Computed values

Al4Ga2In3ScN10 in C2 / r2SCAN meta-GGA (remark: doubtful) / orientationally averaged effective hole mass (harmonic average) 1.929 m0
InGa3AlP3As2 in C222 / r2SCAN meta-GGA / orientationally averaged effective hole mass (harmonic average) 0.207 m0 / enthalpy of mixing ΔH_mix from the I-4m2 end members In4AlP3As2 and Ga4AlP3As2 11.52 meV/atom
PtRaBr6 in R-3m / r2SCAN meta-GGA / orientationally averaged effective hole mass (harmonic average) 1.313 m0
SnCdNaKS4 in I-4 / r2SCAN meta-GGA / orientationally averaged effective hole mass (harmonic average) 0.951 m0
Bi3As5Se12 in Pm / r2SCAN meta-GGA / orientationally averaged effective hole mass (harmonic average) 1.087 m0
PbSr4Se5 in I4/m / PBEsol+D3 / orientationally averaged effective hole mass (harmonic average) 0.386 m0
GaAl2S3 in C2/m / r2SCAN meta-GGA / orientationally averaged effective hole mass (harmonic average) 1.783 m0
Mg2Ga2S2Se3 in P-3m1 / TM / orientationally averaged effective hole mass (harmonic average) 0.557 m0
ZnCdSiGeAs4 in I-4 / HSE06 hybrid DFT / orientationally averaged effective hole mass (harmonic average) 0.163 m0 / enthalpy of mixing ΔH_mix from the I-4 end members CdZnSi2As4 and CdZnGe2As4 2.090 meV/atom
CuBa2LiP2 in P-6m2 / DFT-LDA (remark: doubtful: the gap is so narrow that the bands may be inverted) / orientationally averaged effective hole mass (harmonic average) 0.166 m0
NaAlSe2 in C2/m / HISS (remark: doubtful) / orientationally averaged effective hole mass (harmonic average) 0.617 m0
SnPtO4 in C2/m, sheet, 3 layers / rVV10 / orientationally averaged effective hole mass (harmonic average) 2.185 m0
CsBeCl3 in C2/m / TASK (remark: doubtful) / orientationally averaged effective hole mass (harmonic average) 5.063 m0
Sn5Mg3O8 in Cmm2, 2D sheet, 1 ML / rev-vdW-DF2 / orientationally averaged effective hole mass (harmonic average) 2.911 m0
Ga3AlBa2Se8 in Pm / r2SCAN meta-GGA / orientationally averaged effective hole mass (harmonic average) 0.831 m0 / G_Hill 17.00 GPa / E_Hill 42.83 GPa / enthalpy of mixing ΔH_mix from the Cccm end members BaGa2Se4 and BaAl2Se4 0.933 meV/atom / Poisson's ratio (Voigt–Reuss–Hill average) 0.260 / vL (polycrystal) 3.368 km s⁻¹
NaK4At5 in R-3m / mBEEF / orientationally averaged effective hole mass (harmonic average) 2.065 m0
PdLi2Br6 in P-31m / r²SCAN+D3(BJ) / orientationally averaged effective hole mass (harmonic average) 2.087 m0
Ba2SiS4 in P21/m / GGA-PBEsol (remark: doubtful) / orientationally averaged effective hole mass (harmonic average) 0.657 m0
Al6PAs5 in C2 / DFT-LDA / orientationally averaged effective hole mass (harmonic average) 0.244 m0
K3RbC4O4 in Amm2 / WC (remark: doubtful) / orientationally averaged effective hole mass (harmonic average) 2.459 m0
Sr2SbAsO6 in C2/m / HSE12s (remark: doubtful) / orientationally averaged effective hole mass (harmonic average) 0.660 m0
CuAgCs2O4 in Amm2 / HISS (remark: doubtful) / orientationally averaged effective hole mass (harmonic average) 2.213 m0
Sc2SiGeO7 in Imma / r2SCAN meta-GGA / orientationally averaged effective hole mass (harmonic average) 1.619 m0
Ga2SiS in I-42d / r²SCAN+D3(BJ)-ATM (remark: doubtful) / orientationally averaged effective hole mass (harmonic average) 0.704 m0
Al2InB2As5 in Cm / r²SCAN+SOC / orientationally averaged effective hole mass (harmonic average) 0.229 m0
PdCs2S2 in Immm / GGA-PBEsol / orientationally averaged effective hole mass (harmonic average) 1.066 m0 / G_Hill 15.24 GPa / E_Hill 39.84 GPa / Poisson's ratio (Voigt–Reuss–Hill average) 0.307 / vL (polycrystal) 3.251 km s⁻¹
AlAuS2 in Ibam / rev-vdW-DF2 / orientationally averaged effective hole mass (harmonic average) 0.288 m0 / G_Hill 17.04 GPa / E_Hill 42.86 GPa / Poisson's ratio (Voigt–Reuss–Hill average) 0.258
GaAg2BS4 in C2 / r2SCAN meta-GGA / orientationally averaged effective hole mass (harmonic average) 0.844 m0
Bi2Li2SrBaTe6 in Pm / SOGGA / orientationally averaged effective hole mass (harmonic average) 0.590 m0 / enthalpy of mixing ΔH_mix from the P21/m end members BaLiBiTe3 and SrLiBiTe3 2.175 meV/atom
SrCaMo2O8 in I-4 / GGA-PBEsol (remark: doubtful) / orientationally averaged effective hole mass (harmonic average) 2.274 m0
MgBrAt in C2/m, 2D sheet, 1 ML / r²SCAN+D3(BJ) (remark: doubtful) / orientationally averaged effective hole mass (harmonic average) 0.436 m0
Zn5SSe3Te in R3m / r2SCAN meta-GGA / orientationally averaged effective hole mass (harmonic average) 0.320 m0